Relaxed structures from a DFT study of As on Ga's site near the interface of Al2O3 on cation-terminated In0.5Ga0.5As(001)

They can include metastable forms and reference structures, such as a clean host or a free molecule. Learned potentials proposed many of the starting structures, and made any amorphous part.

A periodic cell (Al58As49Ga27H2In28O98, charge +2), relaxed in r2SCAN:
262
Lattice="11.849 0 0 0 11.7451 0 0.4268 0.5867 31.418" pbc="T T T"
In 6.546 5.638 0.014
In 0.473 0.124 0.051
Ga 9.111 3.146 0.102
O 7.913 10.622 0.129
Ga 2.672 3.317 0.228
In 11.456 6.613 0.269
In 6.16 0.074 0.458
Ga 9.003 9.294 0.844
Ga 2.924 9.18 0.857
As 4.411 4.741 1.51
As 7.679 1.819 1.668
As 10.287 4.718 1.661
As 7.568 7.475 1.738
As 1.715 1.665 1.818
As 1.578 7.467 1.83
As 10.584 10.788 1.89
As 4.454 10.63 2.003
In 0.086 3.219 3.1
In 5.955 3.278 3.069
Ga 9.06 0.376 3.221
Ga 3.145 6.083 3.178
Ga 8.917 6.081 3.234
In 6.033 8.962 3.269
In 0.118 9.116 3.308
Ga 3.045 0.351 3.385
As 1.734 4.625 4.62
As 7.689 10.528 4.611
As 4.505 1.798 4.713
As 10.359 1.845 4.717
As 7.563 4.631 4.694
As 4.382 7.586 4.731
As 10.338 7.569 4.673
As 1.731 10.541 4.79
In 6.102 0.247 6.092
In 11.928 0.296 6.147
Ga 3.079 3.211 6.139
In 0.143 6.112 6.087
Ga 9.004 9.067 6.121
Ga 8.975 3.241 6.174
In 6.025 6.137 6.165
Ga 3.076 9.072 6.213
As 1.711 1.743 7.617
As 7.663 1.712 7.627
As 4.432 4.66 7.632
As 10.372 4.703 7.63
As 1.698 7.572 7.626
As 7.644 7.615 7.632
As 4.503 10.55 7.602
As 10.35 10.531 7.619
Ga 3.114 0.264 9.012
Ga 9.02 0.256 9.093
In 6.065 3.196 9.05
In 11.936 3.188 9.079
Ga 3.07 6.117 9.067
Ga 9.026 6.173 9.101
In 11.917 9.021 9.062
In 6.053 9.077 9.098
As 1.758 10.477 10.426
As 4.466 1.731 10.509
As 1.679 4.683 10.538
As 4.469 7.551 10.537
As 10.386 1.689 10.605
As 7.67 4.656 10.553
As 7.659 10.542 10.6
As 10.368 7.615 10.673
Ga 3.099 3.227 11.903
Ga 3.03 8.985 11.91
In 0.266 11.955 11.921
Ga 9.04 3.213 12.028
In 6.123 6.159 12.023
In 5.994 11.967 11.994
In 11.955 6.07 12.104
Ga 8.959 9.097 12.114
As 4.379 10.434 13.347
As 1.828 1.73 13.359
As 4.407 4.724 13.394
As 7.405 1.924 13.469
As 1.709 7.587 13.527
As 10.578 10.545 13.522
As 10.371 4.564 13.612
As 7.691 7.569 13.624
Ga 3.123 11.953 14.768
In 11.841 2.779 14.886
Ga 3.042 6.062 14.889
In 5.897 9.02 14.868
In 5.819 3.345 15.031
Ga 9.031 6.026 15.107
In 11.877 8.874 15.054
As 10.586 0.308 15.505
As 8.321 0.989 15.539
As 1.753 4.4 16.242
As 1.618 10.658 16.236
As 4.53 1.457 16.327
As 7.295 10.691 16.381
As 4.421 7.512 16.452
As 7.588 4.573 16.573
As 10.403 7.404 16.699
Ga 2.84 9.015 17.54
Ga 8.847 9.161 17.547
Ga 8.6 2.493 17.604
Ga 3.101 2.85 17.645
H 10.141 2.62 17.809
In 6.406 6.513 17.836
In 0.661 5.937 17.969
O 1.482 7.874 18.209
In 5.975 0.371 18.348
O 7.381 8.256 18.366
O 1.662 2.077 18.629
In 1.311 11.739 18.609
O 7.778 1.446 18.9
O 4.354 3.351 18.933
O 2.847 10.187 19.057
O 8.761 10.229 19.136
O 3.397 6.049 19.502
O 4.247 0.729 19.636
O 0.708 4.708 19.707
O 5.734 10.296 19.732
Al 4.602 4.858 19.782
O 6.092 5.865 19.803
Al 0.958 8.416 19.769
O 11.325 9.32 19.818
Al 7.244 9.358 19.78
Al 1.151 3.011 20.051
O 11.775 11.738 20.116
Al 10.195 10.739 20.161
Al 4.062 10.801 20.226
Al 4.376 2.285 20.612
O 11.878 7.126 20.636
Al 8.03 1.506 20.732
O 11.478 2.568 20.794
O 6.284 2.221 20.878
O 2.327 8.371 20.896
Al 3.159 6.849 20.998
O 9.616 0.567 21.079
O 2.603 2.999 21.073
Al 0.487 5.571 21.237
O 7.213 8.252 21.193
O 8.587 3.154 21.418
O 4.779 4.052 21.37
Al 6.23 6.745 21.378
Al 10.9 8.466 21.462
O 9.53 9.699 21.502
Al 11.455 0.934 21.711
O 3.232 10.645 21.839
Al 10.306 3.344 21.921
Al 6.728 3.719 21.895
O 7.374 11.944 21.891
O 2.151 5.697 21.955
O 4.589 6.976 21.994
O 4.324 1.225 22.189
O 10.953 4.987 22.183
O 1.296 0.981 22.415
Al 3.078 4.126 22.444
O 6.954 5.465 22.36
Al 2.168 9.286 22.444
O 9.842 7.464 22.493
O 0.345 9.156 22.504
Al 6.015 1.104 22.613
Al 8.431 8.627 22.552
Al 8.999 11.495 22.804
Al 2.9 12.125 22.876
O 10.872 11.502 23.067
O 11.034 2.348 23.207
O 6.559 2.716 23.336
Al 10.28 6.081 23.49
O 1.612 3.806 23.6
O 2.87 8.125 23.613
O 4.175 4.785 23.695
O 8.521 10.012 23.73
Al 1.101 2.11 23.821
Al 3.812 6.593 23.836
O 8.851 1.208 23.915
O 7.58 7.719 23.854
Al 11.843 10.303 23.852
Al 7.281 6.011 24.057
O 1.829 10.386 24.064
O 8.965 5.201 24.225
O 6.195 0.479 24.366
O 2.827 1.346 24.382
O 11.765 6.406 24.416
Al 7.353 1.801 24.601
Al 1.19 5.154 24.742
O 5.291 6.828 24.753
Al 10.329 1.689 24.879
Al 2.418 9.012 25.091
Al 8.168 8.96 25.143
O 12.109 1.472 25.223
Al 5.057 4.674 25.249
O 6.819 4.798 25.248
O 11.033 9.583 25.23
O 2.644 5.979 25.252
O 6.358 9.562 25.415
O 9.479 7.582 25.552
Al 8.561 4.156 25.705
Al 11.415 7.806 25.711
O 10.262 3.376 25.754
Al 3.719 1.491 25.912
Al 5.408 8.176 25.922
Al 6.09 11.247 25.853
O 4.655 3.047 25.967
O 7.853 2.538 26.066
O 9.757 0.511 26.244
O 1.258 8.343 26.202
O 3.739 8.78 26.207
O 1.053 4.326 26.307
O 4.584 11.817 26.538
O 8.606 9.714 26.724
Al 10.293 10.529 26.71
Al 0.752 1.069 26.841
O 4.55 5.375 26.909
Al 2.641 5.122 27.033
O 11.159 6.583 27.041
O 2.407 1.507 27.134
Al 11.429 3.685 27.084
Al 9.393 6.663 27.06
O 6.604 7.48 27.084
O 12.104 11.194 27.056
O 6.959 12.07 27.2
O 8.756 5.044 27.253
Al 8.478 1.281 27.357
Al 2.616 8.119 27.595
Al 4.882 3.677 27.742
O 11.557 2.087 27.859
O 1.936 6.475 27.979
Al 5.626 6.341 28.13
Al 7.65 8.84 28.06
O 3.125 3.824 28.213
O 10.84 9.457 28.208
Al 12.125 6.221 28.443
O 4.191 7.581 28.388
Al 5.437 12.115 28.364
O 4.932 2.101 28.464
O 8.841 2.663 28.538
O 6.298 4.621 28.47
O 8.884 7.467 28.478
O 6.078 9.72 28.454
Al 12.223 10.434 28.617
Al 8.043 4.218 28.721
O 11.765 4.51 28.682
O 1.973 9.544 28.681
Al 3.1 1.966 28.767
O 9.256 12.04 28.791
Al 10.553 1.436 29.217
O 3.732 11.914 29.154
Al 5.205 8.574 29.435
Al 10.016 8.481 29.468
O 8.458 9.502 29.544
O 6.196 7.12 29.747
O 11.45 7.191 29.68
O 11.755 11.793 29.712
Al 3.035 10.485 29.764
Al 8.1 11.165 29.787
O 6.547 12.042 29.833
O 1.734 2.147 29.921
Al 0.647 3.551 30.019
O 8.344 4.75 30.436
O 10.901 2.692 30.568
O 4.184 9.385 30.585
H 4.145 3.271 30.676
O 1.498 4.663 31.072
O 10.492 8.826 31.186
O 2.145 10.785 31.25

A periodic cell (Al58As49Ga27H2In28O98, charge +1, net moment 1 μB), relaxed in r2SCAN:
262
Lattice="11.849 0 0 0 11.7451 0 0.4268 0.5867 31.418" pbc="T T T"
In 6.528 5.627 0.024
In 0.455 0.127 0.053
Ga 9.097 3.139 0.107
O 7.88 10.606 0.127
Ga 2.655 3.315 0.243
In 11.436 6.593 0.273
In 6.13 0.061 0.455
Ga 8.969 9.277 0.844
Ga 2.899 9.178 0.857
As 4.381 4.736 1.517
As 7.646 1.807 1.66
As 10.256 4.709 1.67
As 7.532 7.466 1.748
As 1.674 1.666 1.826
As 1.547 7.466 1.827
As 10.545 10.776 1.884
As 4.421 10.626 2.009
In 11.886 3.202 3.126
In 5.913 3.254 3.074
Ga 9.01 0.35 3.221
Ga 3.098 6.073 3.186
Ga 8.875 6.065 3.244
In 5.987 8.947 3.282
In 0.068 9.101 3.31
Ga 2.995 0.336 3.392
As 1.684 4.618 4.632
As 7.628 10.517 4.627
As 4.449 1.783 4.719
As 10.296 1.817 4.719
As 7.511 4.61 4.691
As 4.327 7.574 4.738
As 10.289 7.554 4.679
As 1.675 10.527 4.791
In 6.016 0.216 6.122
In 0.082 6.096 6.11
Ga 8.943 9.043 6.132
In 11.866 0.274 6.159
Ga 3.021 3.193 6.156
Ga 8.902 3.201 6.179
In 5.961 6.105 6.167
Ga 3.008 9.055 6.225
As 1.642 1.726 7.624
As 7.57 1.692 7.642
As 4.369 4.641 7.648
As 10.311 4.65 7.613
As 1.635 7.563 7.645
As 7.573 7.582 7.623
As 4.396 10.534 7.637
As 10.288 10.508 7.622
Ga 2.994 0.246 9.074
Ga 8.93 0.22 9.092
In 5.965 3.159 9.1
In 11.872 3.162 9.101
Ga 3.003 6.097 9.09
Ga 8.956 6.109 9.071
In 5.963 9.036 9.089
In 11.86 9.019 9.092
As 1.609 10.51 10.534
As 4.342 1.71 10.566
As 10.304 1.658 10.588
As 7.607 4.621 10.553
As 1.615 4.655 10.559
As 4.38 7.538 10.559
As 10.302 7.529 10.6
As 7.578 10.477 10.562
Ga 2.942 8.992 11.94
Ga 2.955 3.185 12.001
Ga 8.962 3.15 12.03
In 6.037 6.105 12.017
Ga 8.926 9.001 12.034
In 5.938 11.931 11.965
In 11.893 6.064 12.102
In 11.863 11.908 12.084
As 4.362 4.675 13.424
As 4.317 10.439 13.359
As 1.595 1.735 13.485
As 7.413 1.786 13.454
As 1.6 7.628 13.542
As 10.178 10.489 13.535
As 10.332 4.539 13.593
As 7.62 7.519 13.574
In 5.938 9.071 14.847
Ga 3.009 11.948 14.765
Ga 3.107 6.199 14.88
In 5.85 3.242 14.995
In 11.681 8.945 15.018
In 11.912 3.104 15.148
Ga 8.977 5.993 15.06
As 8.749 0.633 15.166
As 1.486 10.648 16.185
As 4.506 1.393 16.297
As 1.966 4.565 16.295
As 7.405 10.692 16.306
As 4.448 7.621 16.449
As 7.596 4.492 16.535
As 10.372 7.345 16.687
As 10.975 2.049 17.391
Ga 8.594 2.259 17.362
Ga 2.784 9.09 17.503
Ga 8.831 9.105 17.547
Ga 3.202 2.863 17.648
In 6.405 6.475 17.789
In 0.686 5.98 17.981
H 11.255 3.298 18.195
O 1.496 7.906 18.221
In 6.007 12.07 18.285
O 7.375 8.212 18.366
In 1.134 11.849 18.484
O 1.832 2.095 18.697
O 7.804 1.404 18.84
O 4.443 3.374 18.937
O 2.761 10.268 19.016
O 8.75 10.194 19.145
O 3.444 6.066 19.517
O 4.347 0.745 19.631
O 0.777 4.729 19.729
O 5.692 10.245 19.667
Al 4.655 4.881 19.791
O 6.138 5.886 19.793
Al 0.999 8.483 19.773
Al 7.216 9.338 19.751
O 11.302 9.297 19.798
Al 1.238 3.036 20.074
Al 10.199 10.731 20.154
Al 4.028 10.824 20.163
O 11.815 11.679 20.165
Al 4.453 2.304 20.588
Al 8.071 1.514 20.678
O 11.95 7.157 20.656
O 11.55 2.564 20.787
O 6.351 2.243 20.859
O 2.384 8.418 20.891
Al 3.204 6.887 20.997
O 9.648 0.581 21.055
O 2.676 3.028 21.099
Al 0.552 5.6 21.245
O 7.238 8.274 21.195
O 8.645 3.164 21.387
O 4.85 4.074 21.374
Al 6.269 6.758 21.367
Al 10.928 8.478 21.454
O 9.568 9.733 21.534
Al 11.497 0.923 21.693
O 3.251 10.692 21.822
Al 10.361 3.349 21.894
Al 6.79 3.734 21.872
O 7.41 11.949 21.862
O 2.211 5.732 21.977
O 4.635 6.997 21.999
O 4.381 1.271 22.178
O 11.003 4.997 22.165
O 7.014 5.482 22.344
O 1.329 1.007 22.409
Al 2.201 9.328 22.443
Al 3.138 4.148 22.451
O 9.863 7.472 22.48
Al 8.452 8.646 22.548
O 0.374 9.182 22.489
Al 6.07 1.123 22.585
Al 2.95 0.441 22.837
Al 9.029 11.496 22.78
O 10.9 11.529 23.076
O 11.067 2.373 23.204
O 6.618 2.735 23.317
Al 10.319 6.083 23.461
O 1.645 3.827 23.596
O 2.9 8.152 23.608
O 4.215 4.811 23.7
O 8.531 10.028 23.733
Al 1.123 2.132 23.811
Al 3.834 6.616 23.821
O 7.598 7.729 23.849
Al 11.865 10.315 23.846
O 8.882 1.211 23.901
Al 7.346 6.014 24.035
O 1.84 10.392 24.075
O 9.012 5.207 24.217
O 6.227 0.496 24.349
O 2.86 1.374 24.365
O 11.787 6.421 24.409
Al 7.389 1.812 24.583
Al 1.215 5.168 24.735
O 5.289 6.842 24.776
Al 10.358 1.693 24.86
Al 2.431 9.023 25.089
Al 8.177 8.973 25.139
O 12.137 1.486 25.217
O 6.856 4.829 25.242
O 11.047 9.592 25.223
Al 5.089 4.732 25.255
O 2.664 5.995 25.251
O 6.367 9.577 25.416
O 9.488 7.597 25.556
Al 8.589 4.165 25.7
Al 11.427 7.816 25.704
O 10.283 3.38 25.751
Al 6.106 11.269 25.835
Al 3.741 1.525 25.899
Al 5.414 8.194 25.93
O 4.676 3.087 25.962
O 7.871 2.549 26.055
O 9.776 0.521 26.24
O 1.269 8.35 26.2
O 3.747 8.803 26.216
O 1.068 4.343 26.302
O 4.604 11.847 26.523
O 8.617 9.727 26.72
Al 10.306 10.537 26.701
Al 0.771 1.078 26.835
O 4.565 5.4 26.922
Al 2.656 5.14 27.028
O 11.172 6.594 27.036
O 2.424 1.528 27.122
Al 11.448 3.691 27.077
Al 9.406 6.674 27.058
O 6.611 7.5 27.094
O 12.118 11.205 27.053
O 8.776 5.053 27.25
O 6.972 12.081 27.192
Al 8.492 1.291 27.346
Al 2.624 8.134 27.595
Al 4.893 3.696 27.737
O 11.572 2.095 27.855
O 1.947 6.488 27.98
Al 5.635 6.359 28.139
Al 7.659 8.853 28.056
O 3.137 3.842 28.211
O 10.85 9.466 28.206
Al 5.443 12.134 28.35
Al 12.136 6.229 28.44
O 4.198 7.6 28.394
O 4.939 2.118 28.457
O 8.854 2.674 28.527
O 6.313 4.635 28.467
O 8.892 7.474 28.476
O 6.09 9.732 28.464
Al 12.231 10.444 28.614
Al 8.055 4.229 28.717
O 11.773 4.518 28.676
O 1.981 9.558 28.68
Al 3.106 1.985 28.763
O 9.256 12.053 28.791
O 3.739 11.928 29.143
Al 10.556 1.447 29.208
Al 5.212 8.589 29.443
Al 10.022 8.488 29.465
O 8.471 9.516 29.533
O 11.461 7.201 29.676
O 11.754 11.8 29.708
O 6.195 7.129 29.759
Al 3.042 10.502 29.762
Al 8.094 11.175 29.781
O 6.544 12.059 29.823
O 1.733 2.155 29.911
Al 0.644 3.555 30.016
O 8.34 4.75 30.436
O 10.898 2.696 30.564
O 4.185 9.4 30.589
H 4.123 3.25 30.693
O 1.489 4.668 31.071
O 10.465 8.804 31.193
O 2.138 10.796 31.241

A periodic cell (Al58As49Ga27H2In28O98), relaxed in r2SCAN:
262
Lattice="11.849 0 0 0 11.7451 0 0.4268 0.5867 31.418" pbc="T T T"
In 6.538 5.618 0.025
In 0.466 0.108 0.06
Ga 9.106 3.123 0.106
O 7.882 10.585 0.127
Ga 2.672 3.298 0.245
In 11.435 6.592 0.273
In 6.136 0.05 0.452
Ga 8.977 9.263 0.848
Ga 2.914 9.166 0.861
As 4.389 4.729 1.512
As 7.653 1.796 1.657
As 10.264 4.699 1.666
As 7.54 7.456 1.749
As 1.683 1.657 1.827
As 1.554 7.457 1.824
As 10.554 10.761 1.883
As 4.431 10.621 2.012
In 0.048 3.198 3.129
In 5.921 3.249 3.075
Ga 9.021 0.34 3.22
Ga 3.105 6.066 3.185
Ga 8.885 6.058 3.248
In 6.002 8.945 3.287
In 0.081 9.093 3.318
Ga 3.004 0.332 3.398
As 1.691 4.618 4.633
As 7.639 10.517 4.628
As 4.457 1.783 4.72
As 10.306 1.808 4.709
As 7.517 4.608 4.688
As 4.335 7.571 4.728
As 10.298 7.55 4.681
As 1.683 10.527 4.793
In 6.028 0.219 6.128
In 0.09 6.095 6.122
Ga 8.956 9.046 6.141
In 11.877 0.278 6.169
Ga 3.029 3.195 6.164
Ga 8.909 3.19 6.17
In 5.968 6.109 6.169
Ga 3.024 9.056 6.224
As 1.651 1.733 7.63
As 7.575 1.702 7.642
As 4.375 4.649 7.648
As 10.316 4.628 7.597
As 1.647 7.575 7.637
As 7.578 7.588 7.618
As 4.41 10.537 7.633
As 10.292 10.522 7.626
Ga 8.957 6.086 9.047
Ga 8.931 0.238 9.11
Ga 3.013 0.253 9.081
In 5.972 3.172 9.111
In 11.871 3.158 9.12
Ga 3.011 6.112 9.094
In 11.884 9.043 9.093
In 5.987 9.058 9.101
As 10.323 7.498 10.526
As 1.618 10.546 10.537
As 4.36 1.717 10.575
As 10.309 1.662 10.613
As 7.603 4.639 10.564
As 1.617 4.671 10.55
As 4.391 7.561 10.552
As 7.606 10.483 10.576
Ga 2.953 9.021 11.935
Ga 2.947 3.196 11.997
In 6.022 6.123 12.038
Ga 9.036 8.984 11.99
In 5.981 11.959 11.994
Ga 8.963 3.169 12.053
In 11.902 6.1 12.093
In 11.818 11.852 12.133
As 4.302 4.718 13.426
As 4.299 10.5 13.356
As 1.551 1.779 13.474
As 7.384 1.872 13.497
As 7.644 7.558 13.526
As 1.616 7.655 13.532
As 10.105 10.48 13.534
As 10.317 4.61 13.59
Ga 2.999 0.295 14.763
In 5.984 9.14 14.778
Ga 3.056 6.219 14.912
In 11.678 8.999 14.939
In 5.81 3.334 15.001
In 11.99 3.292 15.135
Ga 8.966 6.07 15.076
As 8.659 0.84 15.326
As 1.478 10.719 16.172
As 4.478 1.483 16.3
As 7.378 10.757 16.304
As 4.48 7.686 16.36
As 7.55 4.591 16.541
As 1.875 4.767 16.477
As 10.381 7.43 16.674
Ga 8.39 2.301 17.332
As 10.814 2.336 17.323
Ga 2.833 9.137 17.381
Ga 8.804 9.145 17.496
Ga 3.149 2.95 17.64
In 6.35 6.535 17.787
In 0.647 0.453 18.177
O 1.558 8.011 18.166
H 11.238 3.442 18.252
In 0.553 6.192 18.275
O 7.365 8.242 18.344
In 5.975 12.056 18.266
O 1.817 2.122 18.688
O 7.771 1.395 18.864
O 4.425 3.357 18.949
O 2.744 10.105 19.083
O 8.779 10.19 19.123
O 3.434 6.043 19.52
O 4.331 0.707 19.624
Al 1.347 8.972 19.608
Al 7.231 9.336 19.748
O 5.689 10.223 19.69
O 0.812 4.652 19.777
Al 4.654 4.867 19.794
O 6.123 5.889 19.786
O 11.48 9.321 19.787
Al 1.252 2.987 20.109
Al 10.24 10.668 20.134
O 11.787 11.713 20.063
Al 4.015 10.793 20.163
O 11.893 7.006 20.486
Al 4.442 2.27 20.577
Al 8.064 1.48 20.677
O 11.544 2.518 20.801
O 6.338 2.212 20.877
O 2.345 8.365 20.946
Al 3.175 6.852 20.998
O 9.639 0.522 21.07
O 2.69 2.97 21.13
O 7.258 8.245 21.179
Al 0.548 5.55 21.255
Al 11.041 8.364 21.329
O 8.645 3.121 21.4
O 4.851 4.055 21.376
Al 6.265 6.748 21.364
O 9.642 9.594 21.438
Al 11.493 0.871 21.656
O 3.229 10.652 21.825
Al 10.361 3.302 21.91
Al 6.777 3.708 21.873
O 7.41 11.926 21.876
O 2.207 5.7 22.006
O 4.622 6.967 21.998
O 4.381 1.226 22.174
O 11.027 4.93 22.205
O 7.012 5.457 22.334
O 1.317 0.962 22.399
O 9.935 7.406 22.448
Al 3.145 4.114 22.458
Al 8.538 8.581 22.492
O 0.381 9.085 22.498
Al 2.198 9.278 22.48
Al 6.067 1.102 22.582
Al 9.031 11.496 22.779
Al 2.943 12.155 22.82
O 10.907 11.469 23.038
O 11.066 2.334 23.226
O 6.616 2.713 23.326
Al 10.343 6.041 23.463
O 1.658 3.78 23.61
O 2.919 8.122 23.641
O 4.226 4.781 23.703
O 8.582 9.981 23.673
Al 1.108 2.089 23.801
Al 3.847 6.586 23.808
O 7.64 7.694 23.814
Al 11.843 10.238 23.816
O 8.889 1.18 23.921
Al 7.37 5.984 24.018
O 1.815 10.342 24.084
O 9.025 5.17 24.216
O 6.232 0.472 24.352
O 2.858 1.326 24.359
O 11.802 6.379 24.428
Al 7.389 1.79 24.585
Al 1.229 5.126 24.738
O 5.299 6.819 24.769
Al 10.363 1.675 24.878
Al 8.201 8.945 25.093
Al 2.432 8.997 25.109
O 12.14 1.459 25.226
O 6.866 4.812 25.238
O 11.05 9.554 25.227
Al 5.099 4.714 25.255
O 2.676 5.954 25.261
O 6.382 9.55 25.388
O 9.498 7.562 25.549
Al 8.592 4.142 25.703
Al 11.436 7.776 25.705
O 10.285 3.355 25.768
Al 6.117 11.239 25.832
Al 3.747 1.496 25.887
Al 5.421 8.173 25.915
O 4.682 3.062 25.96
O 7.874 2.526 26.058
O 1.274 8.317 26.219
O 3.755 8.779 26.232
O 9.786 0.497 26.253
O 1.075 4.311 26.312
O 4.614 11.82 26.52
O 8.621 9.701 26.69
Al 10.315 10.507 26.692
Al 0.782 1.049 26.836
O 4.575 5.376 26.925
Al 2.663 5.113 27.028
O 11.173 6.566 27.045
O 2.435 1.502 27.117
Al 11.457 3.663 27.086
Al 9.409 6.651 27.054
O 6.604 7.482 27.093
O 12.131 11.175 27.056
O 6.984 12.052 27.191
O 8.773 5.033 27.252
Al 8.498 1.271 27.353
Al 2.629 8.102 27.607
Al 4.901 3.67 27.736
O 11.584 2.066 27.862
O 1.951 6.455 27.99
Al 7.657 8.839 28.032
Al 5.636 6.339 28.142
O 3.146 3.815 28.212
O 10.848 9.448 28.204
Al 5.449 12.101 28.343
Al 12.139 6.203 28.446
O 4.197 7.569 28.414
O 6.081 9.718 28.443
O 4.95 2.09 28.455
O 8.851 2.657 28.529
O 6.314 4.614 28.476
O 8.889 7.459 28.465
Al 12.235 10.416 28.617
Al 8.057 4.212 28.719
O 11.776 4.492 28.684
O 1.983 9.528 28.692
Al 3.116 1.958 28.758
O 9.261 12.039 28.803
O 3.742 11.901 29.137
Al 10.573 1.416 29.216
Al 5.22 8.573 29.439
Al 10.015 8.471 29.457
O 8.462 9.5 29.514
O 11.457 7.181 29.675
O 11.764 11.771 29.714
O 6.21 7.118 29.756
Al 3.047 10.479 29.764
Al 8.097 11.158 29.783
O 6.545 12.033 29.822
O 1.743 2.127 29.908
Al 0.656 3.529 30.019
O 8.351 4.738 30.435
O 10.909 2.671 30.567
O 4.199 9.386 30.59
H 4.136 3.224 30.695
O 1.504 4.644 31.068
O 10.463 8.796 31.182
O 2.151 10.78 31.245
